Calculated properties

Calculations on BiLaBa₂O₆ [R3̄] with HSE06+D3 yield a formation energy of -2.53 eV per atom.

Calculations on HfTeSe₂ [P2₁/m] with hybrid DFT (HSE06) yield a calculated least direct gap of 0.34 eV.

With r2SCAN, from the elastic constants, we obtain for U₃BaCs₄O₁₂ [Im3̄] a longitudinal sound speed of a polycrystal of 4.27 km/s, a shear sound speed of a polycrystal of 2.57 km/s and a Debye temperature from the elastic constants of 318 K.

Experiment gives MnO (rock-salt, Fm-3m) an ordered moment of 4.7 μB (for Mn). Calculations on MnO [P-6m2] with r2SCAN+U yield a largest atomic moment of 4.24 μB, a magnetisation of 0.00 T and a lead of parallel spins over the best other order of -109 meV per magnetic atom.

Calculations on HgPb₂F₆ [P6̄2m] with DFT (r2SCAN) yield a formation energy of -2.23 eV per atom.

Calculations on KTi2F7 [C2] with r2SCAN+U yield a density of 2.74 g/cm³ and an energy above competing phases of 38 meV/atom.

Calculations on ordered PbAu₂Se₀.₅S₁.₅ [C2] with r2SCAN+rVV10 yield a magnetic moment of 0.00 μB per atom.

With r2SCAN+U, we obtain for Fe₃Ca₅O₈ [F222] (gap: HSE06, wavelength: 589, thickness: 500) a calculated Kane energy of the transition across the least direct gap of 0.00 eV.

Calculations on Ni₂BaGe₂ [C2/m] with PBEsol, fully quasi-harmonic yield a mean linear thermal expansion at 300 K in the full quasi-harmonic approximation by PBEsol of 14.4 10⁻⁶/K.

Calculations on ordered Sr₀.₆Ca₀.₄N₂ [C2/m] with DFT (PBE) yield a density of 3.70 g/cm³, a cohesive energy of 4.57 eV/atom and a states at Fermi level of 0.48 per eV per atom.

With r2SCAN+U, we obtain for SrFeS₂O₈ [P1̄] (remark: the magnetic order is undecided) a largest atomic moment of 3.48 μB, a magnetisation of 0.00 T and a lead of parallel spins over the best other order of 0.0 meV per magnetic atom.

Calculations on TlLiF₂ [C2/c] with DFT (PBE) yield a density of 6.32 g/cm³, an energy above competing phases of 38 meV/atom and a cohesive energy of 3.79 eV/atom.

Calculations on HgCoAlO4 [Imma] with DFT (PBE) yield a magnetic moment of 0.00 μB per atom.

Calculations on CrBeN₂ [P6₃mc] with DFT (r2SCAN) yield a formation energy of -0.77 eV per atom.

Calculations on Pd5In4 [P4/m] with DFT (r2SCAN) yield a formation energy of -0.47 eV per atom.

Calculations on MnCrBr6 [Fdd2] with r2SCAN+U yield a volume of 28.5 Å³ per atom.